Simulation summary

## amorphous multicomponent oxide with In, Ga and Zn cations in a mole ratio of 4:1:1, In atom (bonded to 6 O; 3.79 Å from the defect) at an O vacancy holding one H (charge -1; as H on metal; the missing O was bonded to 4 In; nearest metals In at 1.9 Å, In at 1.9 Å, In at 2.2 Å, In at 2.7 Å and In at 3.9 Å)
LAK on r²SCAN geometries results
remark: such values missed their lab check, which had only other elements; a learned potential made the glass; it may ionize in a larger cell; metals trap two of the electrons, and in HSE06 such forms are almost never as stable as charge +1
C_Q (e²qQ/h) of ¹¹⁵In: 200 MHz

## amorphous In-Ga-O with In:Ga = 1:2, In atom (bonded to 5 O; 3.90 Å from the defect) at an O vacancy (charge 0; the missing O was bonded to 2 In and 1 Ga; nearest metals Ga at 1.4 Å, In at 2.1 Å, In at 2.5 Å, Ga at 2.9 Å and Ga at 3.3 Å)
LAK on r²SCAN geometries results
remark: such values missed their lab check, which had only other elements; a learned potential made the glass; the sign means little, as η is near 1
C_Q (e²qQ/h) of ¹¹⁵In: -177 MHz

## amorphous In-Ga-O with In:Ga = 3:1, In atom (bonded to 5 O at 2.02 to 2.24 Å), defect-free, melt-quenched sample 6
HSE06 on r²SCAN geometries results
remark: such values missed their lab check, which had only other elements; a learned potential made the glass
C_Q (e²qQ/h) of ¹¹⁵In: 322 MHz

## amorphous In-Zn-O with In:Zn = 5:1, In atom (bonded to 6 O; 3.73 Å from the defect) at an O vacancy holding two H (charge +2; as one H on metal and a hydroxyl; the missing O was bonded to 2 In and 1 Zn; nearest metals Zn at 1.8 Å, In at 2.2 Å, In at 2.5 Å, In at 3.4 Å and In at 3.4 Å)
r²SCAN results
remark: such values missed their lab check, which had only other elements; a learned potential made the glass; the sign means little, as η is near 1
C_Q (e²qQ/h) of ¹¹⁵In: 169 MHz
η (EFG): 0.92

## amorphous In-Ga-O with In:Ga = 2:1, In atom (bonded to 5 O at 2.04 to 2.31 Å), defect-free, melt-quenched sample 3
HSE06 on r²SCAN geometries results
remark: such values missed their lab check, which had only other elements; a learned potential made the glass
C_Q (e²qQ/h) of ¹¹⁵In: 189 MHz

## amorphous multicomponent oxide with In, Ga and Zn cations in a mole ratio of 2:1:3, In atom (bonded to 6 O at 2.06 to 2.54 Å), defect-free, melt-quenched sample 3
HSE06 on r²SCAN geometries results
remark: such values missed their lab check, which had only other elements; a learned potential made the glass
C_Q (e²qQ/h) of ¹¹⁵In: 366 MHz

## amorphous In-Zn-O with In:Zn = 2:1, In atom (bonded to 6 O at 2.07 to 2.38 Å) (the higher in coupling of 2 such), defect-free, melt-quenched sample 7
HSE06 on r²SCAN geometries results
remark: such values missed their lab check, which had only other elements; a learned potential made the glass; the sign means little, as η is near 1
C_Q (e²qQ/h) of ¹¹⁵In: 256 MHz

## amorphous multicomponent oxide with In, Ga and Zn cations in a mole ratio of 10:1:1, In atom (with a share of the trapped electrons; neighbours O at 2.07, 2.14, 2.15 and 2.15 Å; nearest metal In at 2.95 Å; 4.33 Å from the defect) at interstitial H (charge -1; as a hydroxyl; nearest metals In at 2.4 Å, In at 2.5 Å, In at 2.7 Å, In at 2.9 Å and Ga at 3.2 Å)
LAK on r²SCAN geometries results
remark: such values missed their lab check, which had only other elements; a learned potential made the glass; it may ionize in a larger cell; metals trap two of the electrons, and in HSE06 such forms are almost never as stable as charge +1; includes a lasting rearrangement of the glass
C_Q (e²qQ/h) of ¹¹⁵In: 207 MHz
η (EFG): 0.47

## amorphous In-Zn oxide (In:Zn = 1:2), In atom (bonded to 4 O; to 5 O without the defect; 3.27 Å from the defect) at an O vacancy holding two H (charge +2; as one H on metal and a hydroxyl; the missing O was bonded to 2 In and 2 Zn; nearest metals Zn at 1.9 Å, In at 2.4 Å, Zn at 2.7 Å, In at 2.7 Å and Zn at 3.1 Å)
HSE06 on r²SCAN geometries results
remark: such values missed their lab check, which had only other elements; a learned potential made the glass
C_Q (e²qQ/h) of ¹¹⁵In: 281 MHz

## amorphous In-Zn-O with In:Zn = 1:1, In atom (bonded to 5 O; 3.93 Å from the defect) at an O vacancy with one H 2.0 Å away (charge -1; as H on metal; the missing O was bonded to 1 In and 3 Zn; the metals nearest to the vacant site are In at 1.6 Å, Zn at 1.9 Å, Zn at 2.1 Å, Zn at 2.6 Å and Zn at 3.3 Å)
HSE06 on r²SCAN geometries results
remark: such values missed their lab check, which had only other elements; a learned potential made the glass; it may ionize in a larger cell; metals trap two of the electrons, and in HSE06 such forms are almost never as stable as charge +1; the sign means little, as η is near 1
C_Q (e²qQ/h) of ¹¹⁵In: -181 MHz